Calculated properties

formula & system & theory & remark & result \\
\hline
H/Si(100)-(2×1) at 1 ML coverage (one H on each dimerized Si) & band of the umbrella of CH3 bonded to O (mixed with the antisymmetric deformation of CH3 bonded to O; 3 modes per cell) at the reacting site after the step Si-H* + Si(nPr)(OMe)3 → Si-Si(nPr)(OMe)2* + MeOH, cell area 1.2 nm² & rev-vdW-DF2 & not checked against measurements; the product may have lower forms & infrared band strength per cell for out-of-plane polarisation 1.2 km/mol \\
α-cristobalite SiO2(101) with 4.9 single silanols per nm² & band of the Si-C stretch of CH2 bonded to C and Si (mixed with the skeletal bend at Si bonded to C, two Cl and O; symmetric Si-O stretch of O bonded to two Si; one mode per cell) at the reacting site after the step O-H* + Si(nPr)Cl3 → O-Si(nPr)Cl2* + HCl, 1.6 nm² cell & DFT (PBEsol) & not checked against measurements; the product may have lower forms; rough, from few k-points & in-plane infrared intensity I_x + I_y per cell 64 km/mol \\